DFT results

In3ScO6 (R3), on the lattice of In3GaO6
functional: HSE06
calculated smallest direct gap: 4.113 eV

KNaGeAs2 (Ima2)
functional: PET-OMAD-S+D3(BJ) (machine-learned potential)
remark: without LO-TO splitting
top zone-centre optical mode: 281 cm⁻¹

MnFePtCo9 (P3m1), +2% biaxial strain in the (0001) plane
functional: PBE
calculated band gap E_g: 0.00 eV

willemite-II Si3N4 (I-43d), +1% biaxial strain in the (001) plane
functional: PBEsol
electron band mass: 0.56 mₑ
experimental value: Si3N4 (amorphous): electron mass = 0.5 m_e (film, approximate value)

MgZnO2 (P3m1), +0.5% biaxial strain in the (0001) plane
functional: LDA
V/N: 11.5 Å^3/atom

MgGa2PbO6 (R-3), at 3 GPa
functional: PBEsol
harmonic mean of the directional hole effective masses: 2.282 mₑ

L10 MnGa (P4/mmm), at 9 GPa
functional: PBE
length of lattice vector a: 2.675 Å
lattice parameter c: 3.561 Å
calculated density: 8.124 g/cc
mean nearest-neighbour distance: 2.598 Å
minimum first-shell distance around Ga: 2.598 Å
first-shell Ga bond distance (max.): 2.675 Å

La2NiMnS6 (Fm-3m), at 5 GPa
functional: PET-OMat-S (machine-learned potential)
V/N: 18.5 Å^3/atom

Zr3Mo2CrN6 (P3m1)
functional: PW91
remark: not the ground state
net magnetic moment μ: 0.19 Bohr magnetons per atom

Sn4Se3Te (P4mm), on the lattice of Pb4Se3Te
functional: LDA
remark: doubtful: the gap is so narrow that the bands may be inverted
electron band mass: 0.16 mₑ

MgW (Cmmm), -0.75% biaxial strain in the (001) plane
functional: PBEsol
electronic density of states near the Fermi level (within about 0.2 eV): 0.555 states/eV per atom
⟨v_F⟩: 5.171 10⁵ m/s
elastic strain energy: 2.615 meV atom⁻¹
mean in-plane stress σ_∥ (positive = tensile): -3.196 GPa

CoPt2Ni (Cmmm)
functional: EAM (force field)
lowest q = 0 optical phonon frequency ν_opt (minus sign if imaginary): 45.34 cm⁻¹

NaSbSTe (Pmm2), at 6 GPa
functional: PBE
first-shell Na bond distance (max.): 2.902 Å
ΔV/V: -12.89 %

BaSr2Ge3O9 (P4/mmm)
functional: PBEsol
formation energy per atom: -2.32 eV atom⁻¹

WC-type MoN (P-6m2)
functional: LDA
remark: doubtful: it includes the strain energy of another functional's geometry
formation energy per atom: -0.74 eV atom⁻¹
experimental value: MoN (phase not stated): formation enthalpy = -17 kcal/mol, or -0.369 eV/atom

NiCoAl (F-43m)
functional: EAM (force field)
V/N: 13.3 Å^3/atom